amorphous In-Ga-O with In:Ga = 3:1, O atom (neighbours In at 2.12 Å (which has 5 O), In at 2.21 Å (5 O), In at 2.21 Å (6 O), In at 2.23 Å (6 O); 2.67 Å from the defect) at an O vacancy (charge 0; the missing O was bonded to 4 In; nearest metals In at 1.8 Å, In at 2.0 Å, In at 2.4 Å, In at 2.6 Å and In at 3.3 Å); LAK ΔSCF on r²SCAN geometries (remark: not checked against measurements; a learned potential made the glass; it may ionize in a larger cell); O 1s chemical shift in binding energy, referenced to the average of all O sites in the defect-free film -0.06 eV
amorphous In-Ga-O with In:Ga = 1:1, O atom (neighbours Ga at 1.86 Å (which has 4 O), In at 2.09 Å (5 O), In at 2.12 Å (6 O)), defect-free quenched configuration #8; HSE06 ΔSCF on r²SCAN geometries (remark: not checked against measurements; a learned potential made the glass); O 1s chemical shift in binding energy, referenced to the average of all O sites in the defect-free film 0.03 eV
amorphous Si3N4 (F: 4.3 nm⁻², NH: 4.3 nm⁻²), O atom (in C2H3O2; bonded to C; accepting an H bond from N) of reacted acetic acid (split into C2H3O2 (on Si) and H (on N)), 0.86 nm⁻² coverage; PBEsol ΔSCF on r²SCAN+rVV10 geometries (remark: not checked against measurements; one small patch, and a learned potential made the glass; the surface is metastable, as it has a lower form; other products may be lower); O 1s BE shift (reference: O attached to C in AcOH vapor) -1.14 eV
amorphous SiO2 capped with amorphous HfO2, O atom (bonded to 2 Si at 1.67 to 1.71 Å and 1 Hf at 2.44 Å; 3.2 Å from the defect's centre; 1.5 Å into the amorphous SiO2 from the interface) at interstitial H (charge +1; 0.1 Å into the amorphous SiO2 from the interface) in a stack; HSE06 ΔSCF (remark: atoms' shifts narrowly missed their lab check; one small model of the interface; includes this model's interface dipole); O 1s core-level shift with respect to the mean binding energy in the interior of a-HfO2 without the defect 2.66 eV
clean (111) surface of copper, O atom (bonded to C and Ti) of intact adsorbed Ti(OiPr)4, 0.67 nm⁻² coverage; r²SCAN ΔSCF on r²SCAN+rVV10 geometries (remark: not checked against measurements; the hole is probably overscreened in this small cell; a charge-transfer final state, so the main line may lie higher); core-level O 1s binding-energy shift (relative to O bonded to C and Ti in gaseous Ti(OiPr)4, after adding the adsorbate-free surface's work function) 0.89 eV; final-state (screening) part of the O 1s shift (relative to O bonded to C and Ti in gaseous Ti(OiPr)4, after adding the adsorbate-free surface's work function) -1.69 eV
amorphous form of In2O3, O atom (neighbours In at 2.08 Å (which has 5 O), In at 2.12 Å (3 O), In at 2.15 Å (6 O); 2.79 Å from the defect) at an O vacancy (charge 0; the missing O was bonded to 3 In; nearest metals In at 1.8 Å, In at 2.0 Å, In at 2.6 Å, In at 3.5 Å and In at 3.8 Å); r²SCAN ΔSCF (remark: not checked against measurements; a learned potential made the glass; the structure isn't a minimum in HSE06); O 1s chemical shift in binding energy, referenced to the average of all O sites in the defect-free film -0.30 eV
amorphous In-Ga-O with In:Ga = 2:1, O atom (neighbours Ga at 1.93 Å (which has 5 O), In at 2.16 Å (5 O), In at 2.20 Å (6 O), In at 2.25 Å (5 O); 2.39 Å from the defect) at an O vacancy holding one H (charge +1; as H on metal; the missing O was bonded to 2 In and 2 Ga; nearest metals Ga at 2.0 Å, In at 2.0 Å, In at 2.2 Å, Ga at 2.5 Å and Ga at 3.7 Å); r²SCAN ΔSCF (remark: not checked against measurements; a learned potential made the glass; without the cell's charged background, about 0.2 eV higher per unit of positive charge); O 1s chemical shift in binding energy, referenced to the average of all O sites in the defect-free film 0.45 eV
Al2O3/Ge(001), O atom (bonded to 2 Al at 1.87 to 1.90 Å and 1 Ge at 1.91 Å; 3.4 Å from the defect's centre; 1.3 Å into the amorphous Al2O3 from the interface) at a Ge dangling bond (backed by three Ge) with N in place of the Ge (charge -1; spin moment 1 μB; 1.1 Å into the Ge from the interface) in a stack; HSE06 ΔSCF (remark: atoms' shifts narrowly missed their lab check; one small model of the interface; the mean of any spin-split line); O 1s core-level shift with respect to the mean binding energy in the interior of a-Al2O3 without the defect -0.77 eV
SiO2/Si(110), O atom (bonded to 2 Si at 1.61 to 1.62 Å with an angle of 138°; 2.2 Å from the defect's centre; 1.8 Å into the amorphous SiO2 from the interface) at a Si dangling bond (backed by two O and one Si) with added Cl (charge 0; 1.8 Å into the amorphous SiO2 from the interface) in a stack; HSE06 ΔSCF (remark: atoms' shifts narrowly missed their lab check; one small model of the interface); O 1s core-level shift with respect to the mean binding energy in the interior of a-SiO2 without the defect -0.44 eV
HfO2/SiO2 on strained Si0.75Ge0.25(001) lattice-matched in plane to Si, O atom (bonded to 2 Si at 1.61 to 1.63 Å with an angle of 148°; 2.1 Å from the defect's centre; at the Si0.75Ge0.25/SiO2 interface at the channel's lower face) at a Si dangling bond (backed by two Ge and one O) with added Cl (charge 0; 0.5 Å into the amorphous SiO2 from the Si0.75Ge0.25/SiO2 interface at the channel's lower face) in a stack; r²SCAN ΔSCF on HSE06 geometries (remark: atoms' shifts narrowly missed their lab check; one small model of the interface; the alloy is an ordered stand-in); ΔBE (O 1s, same atom, with defect minus without) 0.08 eV
bare (101) surface of anatase TiO2, O atom (bonded to H and O; donating an H bond to O) of intact adsorbed H2O2, 0.86 nm⁻² coverage; HSE06 ΔSCF on r²SCAN+rVV10 geometries (remark: not checked against measurements; less sure, as electrons probably drifted into a level that the hole pulls down); O 1s CLS vs. gaseous H2O2 (O site bonded to H and O) -1.65 eV
SiO2(101) (α-cristobalite, single SiOH: 4.9 nm⁻²), O atom (in C4H13N2O3Si; bonded to H and O; accepting an H bond from O, donating an H bond to O) of the adsorbed product of the step O-SiH(NMe2)2* + O3 → O-SiH(NMe2)(NMeCH2-OOOH)* (earlier: SiH(NMe2)3 binds at O-H and loses NMe2 as HNMe2), 0.61 nm⁻² coverage; PBEsol ΔSCF on r²SCAN+rVV10 geometries (remark: not checked against measurements; the product may have lower forms; less sure, as electrons probably drifted into a level that the hole pulls down); O 1s binding energy shift relative to O bonded to O in gas-phase O3 -2.45 eV
amorphous In-Zn-O with In:Zn = 5:1, O atom (of a hydroxyl; neighbours Zn at 2.02 Å (which has 4 O), In at 2.19 Å (5 O), In at 2.35 Å (6 O); H at 0.988 Å; 0.99 Å from the defect) at two interstitial H from a split H2 (charge 0; as one H on metal and a hydroxyl; the metals nearest to either H are In at 1.8 Å, Zn at 2.3 Å, In at 2.6 Å, In at 2.8 Å and In at 3.2 Å); LAK ΔSCF on r²SCAN geometries (remark: a learned potential made the glass); O 1s chemical shift in binding energy, referenced to the average of all O sites in the defect-free film 1.16 eV
film of ZrO2 on SiO2-covered Si(001), O atom (bonded to 2 Si at 1.65 to 1.66 Å with an angle of 144°; 6.9 Å from the defect's centre; 0.1 Å into the Si from the Si/SiO2 interface at the channel's upper face) at interstitial H (charge -1; 2.7 Å into the amorphous SiO2 from the SiO2/ZrO2 interface nearest the channel's upper face) in a stack; r²SCAN ΔSCF on HSE06 geometries (remark: atoms' shifts narrowly missed their lab check; one small model of the interface; includes this model's interface dipole); O 1s CLS vs. the average BE in the interior of the defect-free a-SiO2 layer atop the channel -1.03 eV
amorphous In-Ga-O with In:Ga = 1:5, O atom (neighbours Ga at 1.85 Å (which has 4 O), Ga at 1.89 Å (4 O), Ga at 1.89 Å (4 O)), defect-free quenched configuration #4; LAK ΔSCF on r²SCAN geometries (remark: not checked against measurements; a learned potential made the glass); O 1s chemical shift in binding energy, referenced to the average of all O sites in the defect-free film 0.38 eV
amorphous mixed oxide of indium, gallium and zinc in the atomic proportions 10:1:1, O atom (neighbours In at 2.12 Å (which has 6 O), In at 2.15 Å (5 O), In at 2.20 Å (6 O), In at 2.27 Å (5 O)), defect-free quenched configuration #7; HSE06 ΔSCF on r²SCAN geometries (remark: not checked against measurements; a learned potential made the glass); O 1s chemical shift in binding energy, referenced to the average of all O sites in the defect-free film -0.09 eV
amorphous Ga-Zn-O with Ga:Zn = 1:2, O atom (of a hydroxyl; neighbours Ga at 1.92 Å (which has 4 O), Zn at 2.01 Å (4 O), Zn at 2.28 Å (5 O); H at 1.025 Å; 1.02 Å from the defect) at interstitial H (charge +1; as a hydroxyl; nearest metals Ga at 2.2 Å, Ga at 2.4 Å, Zn at 2.5 Å, Zn at 2.7 Å and Zn at 2.9 Å); r²SCAN ΔSCF (remark: a learned potential made the glass; without the cell's charged background, about 0.2 eV higher per unit of positive charge); O 1s chemical shift in binding energy, referenced to the average of all O sites in the defect-free film 1.10 eV
amorphous Ga-Zn-O with Ga:Zn = 5:1, O atom (neighbours Ga at 1.80 Å (which has 4 O), Ga at 1.80 Å (4 O); 2.58 Å from the defect) at an O vacancy with one H 2.9 Å away (charge -1; as H on metal; the missing O was bonded to 3 Ga; the metals nearest to the vacant site are Ga at 1.5 Å, Ga at 1.6 Å, Ga at 2.1 Å, Ga at 3.1 Å and Ga at 3.5 Å); r²SCAN ΔSCF (remark: not checked against measurements; a learned potential made the glass; metals trap two of the electrons; without the cell's charged background, about 0.2 eV higher per unit of positive charge); O 1s chemical shift in binding energy, referenced to the average of all O sites in the defect-free film -0.73 eV
amorphous InGaZnO4 capped with amorphous SiO2, O atom (bonded to 3 Si at 1.74 to 1.77 Å; 4.5 Å from the defect's centre; 5.7 Å into the amorphous SiO2 from the interface) at an O vacancy (charge +2; 3.2 Å into the amorphous SiO2 from the interface) in a stack; PBEsol ΔSCF on HSE06 geometries (remark: atoms' shifts narrowly missed their lab check; one small model of the interface; includes a wider rearrangement of the stack; atoms move off their sites; includes this model's interface dipole; not converged with the cell's size); O 1s core-level shift with respect to the mean binding energy in the interior of a-InGaZnO4 without the defect 4.49 eV; ΔE_init(O 1s) relative to the mean binding energy inside defect-free a-InGaZnO4 2.91 eV
amorphous InGaZn4O7 capped with amorphous Al2O3, O atom (bonded to 3 Al at 1.74 to 1.91 Å and 1 Zn at 2.05 Å; 2.4 Å from the defect's centre; 2.1 Å into the amorphous Al2O3 from the interface) at an O vacancy (charge 0; 0.1 Å into the amorphous Al2O3 from the interface) in a stack; PBEsol ΔSCF on HSE06 geometries (remark: atoms' shifts narrowly missed their lab check; one small model of the interface; includes a wider rearrangement of the stack); O 1s core-level shift with respect to the mean binding energy in the interior of a-Al2O3 without the defect 0.02 eV; ΔE_init(O 1s) relative to the mean binding energy inside defect-free a-Al2O3 0.24 eV; core-hole relaxation contribution to the O 1s chemical shift vs. the defect-free a-Al2O3 interior average -0.22 eV
amorphous mixed oxide of indium, gallium and zinc in the atomic proportions 3:2:1, O atom (neighbours Ga at 1.97 Å (which has 5 O), In at 2.15 Å (6 O), Zn at 2.16 Å (4 O), Ga at 2.27 Å (5 O); 2.45 Å from the defect) at an O vacancy with one H 3.5 Å away (charge -1; as H on metal; the missing O was bonded to 1 Ga and 3 Zn; the metals nearest to the vacant site are Zn at 1.5 Å, Ga at 1.7 Å, Zn at 2.0 Å, In at 3.3 Å and Ga at 3.5 Å); HSE06 ΔSCF on r²SCAN geometries (remark: not checked against measurements; a learned potential made the glass; metals trap two of the electrons, and in HSE06 such forms are almost never as stable as charge +1; without the cell's charged background, about 0.2 eV higher per unit of positive charge); O 1s chemical shift in binding energy, referenced to the average of all O sites in the defect-free film -0.02 eV
alpha-quartz GeO2 (space group P3121), P on Ge's site next to Y on Ge's site, charge 0, atom: O with 1 P at 1.49 Å and 1 Y at 2.20 Å, 1.5 Å from the defect; HSE06 ΔSCF on r²SCAN geometries (remark: such values missed their lab check); O 1s BE shift vs. pristine crystal 0.15 eV
amorphous mixed oxide of indium, gallium and zinc in the atomic proportions 2:3:1, O atom (of those within 4 Å) whose 1s level changes most at interstitial H (charge -1); HSE06 ΔSCF on r²SCAN geometries (remark: not checked against measurements; a learned potential made the glass; without the cell's charged background, about 0.2 eV higher per unit of positive charge; some sites aren't minima in HSE06; some sites include a lasting rearrangement of the glass; most sites probably have a lower form); ΔEB(O 1s) relative to the O average in the defect-free film (mean of 32 sites) -0.34 eV; lowest O 1s core-level shift among 32 sites, relative to the mean O 1s binding energy of the defect-free film -1.24 eV; XPS binding-energy shift of O 1s from the oxygen average in the defect-free film (highest value among 32 sites) 0.58 eV; mean O 1s binding-energy shift of the 4 sites coordinated by 2 In and 1 Ga, referenced to the mean for O in the defect-free film -0.44 eV; mean O 1s binding-energy shift of the 3 sites coordinated by 3 In and 1 Ga, referenced to the mean for O in the defect-free film -0.32 eV; mean O 1s binding-energy shift of the 11 sites coordinated by 1 In and 2 Ga, referenced to the mean for O in the defect-free film -0.30 eV
orthorhombic Hf0.5Zr0.5O2 between W(001) electrodes with 6.0 more O per nm², O atom (bonded to 2 Zr at 2.11 to 2.18 Å and 1 W at 2.11 Å; 1.8 Å from the defect's centre; 2.0 Å into the orthorhombic Hf0.5Zr0.5O2 from the electrode's outer plane that the polarization points towards) at an O vacancy (2.1 Å into the orthorhombic Hf0.5Zr0.5O2 from the electrode's outer plane that the polarization points towards) in a stack; LAK ΔSCF on r²SCAN geometries (remark: atoms' shifts narrowly missed their lab check; one small model of the interface; the stack has a lower, rebuilt form); ΔBE (O 1s, same atom, with defect minus without) 0.46 eV
amorphous SiO2 capped with amorphous Al2O3, O atom (bonded to 1 Si at 1.60 Å and 1 Al at 1.76 Å with an angle of 131°; 5.1 Å from the defect's centre; 0.5 Å into the amorphous Al2O3 from the interface) at an O vacancy (charge 0; 2.6 Å into the amorphous Al2O3 from the interface) in a stack; r²SCAN ΔSCF on HSE06 geometries (remark: atoms' shifts narrowly missed their lab check; one small model of the interface); ΔBE (O 1s, same atom, with defect minus without) -0.07 eV
amorphous In-Zn-O with In:Zn = 1:1, O atom (of those within 4 Å) whose 1s level changes most at an O vacancy (charge +2); LAK ΔSCF on r²SCAN geometries (remark: not checked against measurements; a learned potential made the glass; without the cell's charged background, about 0.2 eV higher per unit of positive charge; some sites aren't minima in HSE06; some sites include a lasting rearrangement of the glass); mean O 1s binding-energy shift of the 6 sites coordinated by 1 In and 3 Zn, referenced to the mean for O in the defect-free film 0.61 eV
monoclinic HfO2(010) between TiN(001) electrodes, O atom (bonded to 1 Al at 1.77 Å, 1 Hf at 1.99 Å and 1 Ti at 2.04 Å; bonded to the added Al; 2.0 Å into the monoclinic HfO2(010) from the electrode's outer plane) at Al on Hf's site (3.3 Å into the monoclinic HfO2(010) from the electrode's outer plane) in a stack; LAK ΔSCF on r²SCAN geometries (remark: atoms' shifts narrowly missed their lab check; one small model of the interface; the stack has a lower, rebuilt form; the shift's zero is unsure by a few tenths of an eV); O 1s core-level shift relative to the mean binding energy 3 to 5.5 Å from the metal in defect-free monoclinic HfO2(010) -0.57 eV
amorphous InGaZnO4, O atom (neighbours Ga at 1.85 Å (which has 4 O), Zn at 1.91 Å (4 O), In at 2.16 Å (5 O); 1.68 Å from the defect) at an O vacancy (charge +2; the missing O was bonded to 1 In, 1 Ga and 2 Zn; nearest metals Zn at 1.9 Å, Ga at 2.0 Å, Zn at 2.4 Å, In at 2.5 Å and Ga at 3.2 Å); HSE06 ΔSCF on r²SCAN geometries (remark: not checked against measurements; a learned potential made the glass; without the cell's charged background, about 0.2 eV higher per unit of positive charge); O 1s chemical shift in binding energy, referenced to the average of all O sites in the defect-free film 0.21 eV
clean (0001) surface of cobalt, O atom (in C5MoO5; bonded to C; one of 3 alike) of the adsorbed product of the step Mo(CO)6 → Mo(CO)5* + CO*, 1.19 nm⁻² coverage; r²SCAN ΔSCF on r²SCAN+rVV10 geometries (remark: not checked against measurements; the product may have lower forms); core-level shift (CLS) of O 1s, after addition of the surface's pre-adsorption work function, with respect to O bound to C in the free hexacarbonylmolybdenum(0) molecule -2.40 eV; initial-state part of the O 1s shift (relative to O bonded to C in gaseous hexacarbonylmolybdenum, after adding the adsorbate-free surface's work function) -0.16 eV; final-state (screening) part of the O 1s shift (relative to O bonded to C in gaseous hexacarbonylmolybdenum, after adding the adsorbate-free surface's work function) -2.24 eV
HfO2/In-terminated InP(001), O atom (bonded to 1 H at 0.97 Å, 2 In at 2.30 to 2.32 Å and 1 Hf at 2.50 Å; bonded to the added H; 0.3 Å into the amorphous HfO2 from the interface) at interstitial H (charge +1; at the interface) in a stack; r²SCAN ΔSCF on HSE06 geometries (remark: atoms' shifts narrowly missed their lab check; one small model of the interface); ΔBE (O 1s, same atom, with defect minus without) 2.22 eV
amorphous In-Ga oxide (In:Ga = 1:2), O atom (neighbours Ga at 1.80 Å (which has 4 O), In at 2.02 Å (6 O), In at 2.22 Å (7 O)), defect-free, quenched sample 7; r²SCAN ΔSCF (remark: not checked against measurements; a learned potential made the glass); O 1s chemical shift in binding energy, referenced to the average of all O sites in the defect-free film -0.72 eV
amorphous In3GaZn2O8 capped with amorphous Al2O3, O atom (bonded to 1 Zn at 1.95 Å and 2 In at 2.07 Å; 5.7 Å from the defect's centre; 6.8 Å into the amorphous In3GaZn2O8 from the interface) at an O vacancy (charge 0; 6.8 Å into the amorphous In3GaZn2O8 from the interface) in a stack; PBEsol ΔSCF on HSE06 geometries (remark: atoms' shifts narrowly missed their lab check; one small model of the interface; includes a wider rearrangement of the stack; atoms move off their sites); ΔBE (O 1s, same atom, with defect minus without) -0.19 eV; ΔEB^initial(O 1s) vs. the same atom without the defect -0.03 eV; contribution of final-state screening to the oxygen 1s XPS shift compared with the same atom without the defect -0.16 eV